{"compound": "Cd4O3Se", "space_group": "I-42m", "system": "(102) surface", "method": "DFT-r2SCAN", "surface energy per unit area [J m⁻²]": 0.60}
{"compound": "Sc4SbS3", "space_group": "P63/mmc, No. 194", "system": "(10-11) surface", "method": "DFT-r2SCAN", "surface energy per unit area [J m⁻²]": 0.95}
{"compound": "Lu2UO6", "space_group": "P2/c, No. 13", "system": "(21-1) surface", "method": "DFT-r2SCAN", "surface energy per unit area [J m⁻²]": 0.91}
{"compound": "Ba4O3", "space_group": "Pm-3m", "system": "(100) surface", "method": "r2SCAN+rVV10", "surface energy per unit area [J m⁻²]": 0.41}
{"compound": "TiMo7", "space_group": "P4/mmm, No. 123", "system": "(100) surface", "method": "DFT-r2SCAN", "surface energy per unit area [J m⁻²]": 2.96}
{"compound": "TaNbO4", "space_group": "I41md, No. 109", "system": "(211) surface", "method": "DFT-r2SCAN", "remark": "may be polar", "surface energy per unit area [J m⁻²]": 1.27}
{"compound": "In2TiO5", "space_group": "Pnma", "system": "(101) surface", "method": "DFT-r2SCAN", "surface energy per unit area [J m⁻²]": 0.93}
{"compound": "Zn3Al2SeS5", "space_group": "R3, No. 146", "system": "(11-23) surface", "method": "r2SCAN+rVV10", "surface energy per unit area [J m⁻²]": 0.71}
{"compound": "Ni2NbGa", "space_group": "P63/mmc, No. 194", "system": "(11-22) surface", "method": "DFT-r2SCAN", "surface energy per unit area [J m⁻²]": 2.49}
{"compound": "Ca2CdAs2", "space_group": "Cmc21, No. 36", "system": "(130) surface", "method": "DFT-r2SCAN", "surface energy per unit area [J m⁻²]": 0.71}
{"compound": "GeBrF3", "space_group": "Cmc21, No. 36", "system": "(100) surface", "method": "r2SCAN+rVV10", "surface energy per unit area [J m⁻²]": 0.10}
{"compound": "Ho4S3", "space_group": "R-3m, No. 166", "system": "(01-15) surface", "method": "DFT-r2SCAN", "surface energy per unit area [J m⁻²]": 0.86}